Calculated properties

## MgCd8 (space group No. 139)
HSE06 results
formation energy from the elements: -0.03 eV per atom

## In5Ga3Te2Se6 (space group Cm), sheet, 1 layer
rVV10 results
formation energy from the elements: -0.37 eV per atom

## Ba3Ag2Sn2 (space group No. 12)
r2SCAN results
formation energy from the elements: -0.56 eV per atom

## Ni5Pt3Sn8 (space group No. 12)
BEEF-vdW results
remark: doubtful: it includes the strain energy of another functional's geometry
formation energy from the elements: -0.32 eV per atom

## AuAg4 (space group No. 139)
PET-OMat-S (machine-learned potential) results
formation energy from the elements: -0.03 eV per atom

## Hf3TiRh4Si4 (space group No. 6)
PET-OMat-S (machine-learned potential) results
formation energy from the elements: -1.05 eV per atom

## Mn2AuC (space group No. 166)
PET-OMat-S (machine-learned potential) results
formation energy from the elements: -0.07 eV per atom

## CsCl-type MgTb
r2SCAN results
formation energy from the elements: -0.02 eV per atom

## Co3Pt3Ni2 (space group No. 71)
r2SCAN results
formation energy from the elements: -0.11 eV per atom

## La2Pt4Al3Sn (space group P-4m2)
PBEsol results
formation energy from the elements: -1.05 eV per atom

## AuCuIn (space group No. 107)
HSE06 results
remark: doubtful: it includes the strain energy of another functional's geometry
formation energy from the elements: -0.12 eV per atom

## In2Al2BAs3P2 (space group Cm)
r2SCAN results
formation energy from the elements: -0.31 eV per atom

## Pb8Mg2Te5SSe4 (space group No. 38)
SCAN+rVV10 results
remark: doubtful: it includes the strain energy of another functional's geometry
formation energy from the elements: -0.55 eV per atom

## Cu3Si2 (space group No. 166)
PBEsol results
formation energy from the elements: 0.01 eV per atom

## W3Mo2S10 (space group Cm)
rVV10 results
formation energy from the elements: -0.93 eV per atom

## In2AsSb (space group No. 129)
PBEsol results
formation energy from the elements: 0.00 eV per atom